Compound  Space group  Method  Highest phonon frequency [cm-1]  Highest longitudinal phonon frequency at gamma [cm-1]  Mean phonon frequency [cm-1]  Debye temperature of the mean phonon frequency [K]  Widest phonon gap [cm-1]  Zero point energy [meV/atom]
Cs2S2O8  P2_1/c  DFT-r2SCAN  1324  1323  442  848  213  82.2